Simulation summary

formula & case & theory & remark & result \\
\hline
Cp adsorbed on Si-terminated NiSi2(111) & - & rev-vdW-DF2 & this method missed its lab check & formation energy referenced to gas-phase CH$_{4}$ and H$_{2}$ 5.19 eV \\
one added water molecule (whole or as two hydroxyls) in amorphous In-Ga-Zn oxide (In:Ga:Zn = 2:1:2) & at a site beside a void where it rests at charge 0 as two hydroxyls, with O bonded to In at 2.11 Å, In at 2.22 Å, and O bonded to Ga at 1.85 Å, In at 2.16 Å, Fermi level at the conduction band minimum, against water vapour & DD-PBE0 & a learned potential made the glass; not checked against measurements, and a related check on crystals missed; without dispersion; one site in one model & formation energy in charge state 0 -0.85 eV \\